DFT results

r²SCAN gives Sr3PdAs4 [Immm] (+2.4% biaxial strain in the (001) plane, other dimensions held) a mean distance to the nearest neighbour of 2.796 Å, a shortest distance from Pd to its first shell of neighbours of 2.534 Å and a longest distance from Pd to its first shell of neighbours of 2.534 Å. r²SCAN gives MgO [Fm$\bar{3}$m] (+2.25% uniaxial deformation along [111], cell otherwise fixed) a mean distance to the nearest neighbour of 2.113 Å, a shortest distance from Mg to its first shell of neighbours of 2.113 Å and a longest distance from Mg to its first shell of neighbours of 2.113 Å. r²SCAN predicts that YSc$_{3}$Cu$_{4}$ [P4/mmm] (in the YSc$_{3}$Pd$_{4}$ lattice) has a mean distance to the nearest neighbour of 2.860 Å and a mean distance from the Cu site to its 14 nearest neighbours of 3.094 Å. r²SCAN predicts that Sc$_{2}$SbTe [R$\bar{3}$m] (in the Sc$_{2}$SbSe lattice) has a mean distance to the nearest neighbour of 2.821 Å and a mean distance from the Te site to its 6 nearest neighbours of 2.872 Å. r²SCAN predicts that MnRu4Ga3 [R-3m] (on the lattice of MnCo4Ga3) has a mean distance to the nearest neighbour of 2.455 Å and a mean distance from the Ru site to its first shell of neighbours of 2.579 Å. PBEsol predicts that Pb$_{3}$Zn$_{2}$Se$_{5}$ [C2/m] (in the Pb$_{3}$Zn$_{2}$S$_{5}$ lattice) has a mean distance to the nearest neighbour of 2.502 Å and a mean distance from the Se site to its first shell of neighbours of 2.524 Å. r²SCAN predicts that anti-Ruddlesden–Popper Ca$_{4}$As$_{2}$O [I4/mmm] (in the Ca$_{4}$P$_{2}$O lattice) has a mean distance to the nearest neighbour of 2.524 Å and a mean distance from the As site to its 9 nearest neighbours of 3.110 Å. r²SCAN gives Rb$_{2}$PtSe$_{2}$ [Immm] (in the Rb$_{2}$PtS$_{2}$ lattice) a mean distance to the nearest neighbour of 2.821 Å and a mean distance from the Se site to its 2 nearest neighbours of 2.459 Å.